* PbInFe₂ (#44): GGA-PBEsol E_f 0.18 eV per atom
* Zr2Ni2GeSi (P4mm): r²SCAN E_f -0.85 eV per atom
* AlCdAgSe₃ (#8): LDA (remark: doubtful: it includes the strain energy of another functional's geometry) E_f -0.52 eV per atom
* Al₂NiRu₂Ti (#65): r²SCAN E_f -0.79 eV per atom
* Ni₄SeO₃ (#121): r²SCAN E_f -0.64 eV per atom
* ordered Hg₀.₂₅Zn₀.₇₅Se₀.₇₅Te₀.₂₅ (#160): HSE E_f -0.66 eV per atom
* Al₃Fe₄ (#139): LDA (remark: doubtful: it includes the strain energy of another functional's geometry) E_f -0.21 eV per atom
* Au₃PdTa₂ (#99): r²SCAN E_f -0.13 eV per atom
* AlAuInCa (#36): rev-vdW-DF2 (remark: doubtful: it includes the strain energy of another functional's geometry) E_f -0.57 eV per atom
* PbS₂ (lead disulfide) (#140): r²SCAN+SOC E_f -0.35 eV per atom
* InTlRbCsO₄ (#10): SevenNet-0 (machine-learned potential) E_f -1.23 eV per atom
* Ti2MoAu (P4/mmm): RPA@r²SCAN E_f -0.31 eV per atom
* Ba3As2O8 (R-3m): r²SCAN+D3(BJ) E_f -2.57 eV per atom [observed: formation enthalpy = -3421.7 kJ/mol (298.15 K)]
* Ir₅Ag₂ (#139): vdW-DF2 (remark: doubtful: it includes the strain energy of another functional's geometry) E_f 0.26 eV per atom
* ordered Sc₀.₅In₀.₂₅Ga₀.₂₅N (#160): GGA-PBEsol E_f -1.00 eV per atom
* Ba6ZrSe6S2 (I4/mmm): revTPSS (remark: doubtful: it includes the strain energy of another functional's geometry) E_f -2.03 eV per atom